Computed values

low-density a-InGaZnO4 model with ρ = 5.24 g·cm⁻³, Ga atom (neighbours O at 1.80, 1.85, 1.86 and 1.87 Å; nearest metal Zn at 2.98 Å; 2.5 Å from the defect) at interstitial H (charge +1; as a hydroxyl; nearest metals Ga at 2.4 Å, Ga at 2.5 Å, Zn at 2.9 Å, Zn at 3.1 Å and Ga at 3.2 Å)
functional: LAK ΔSCF on r2SCAN geometries
remark: not checked against measurements; a learned potential made the glass; without the cell's charged background, about 0.2 eV higher per unit of positive charge
Ga 2p binding energy relative to the average for gallium in the defect-free film: 0.13 eV

monoclinic gallium oxide, C–Ge defect pair (C(O)–Ge(Ga)), charge +1, on the O site with 3 Ga at 1.84 to 1.94 Å and the Ga site with 4 O at 1.84 to 1.87 Å, atom: Ga with 5 O at 1.95 to 2.20 Å and 1 C at 2.00 Å, 2.0 Å from the defect
functional: PBEsol ΔSCF on r2SCAN geometries
remark: such values missed their lab check, which had only other elements
Ga 2p BE shift referenced to the same crystallographic site in the pristine host: -0.07 eV
Ga 2p XPS chemical shift vs. the mean of all gallium sites in the defect-free crystal: -0.13 eV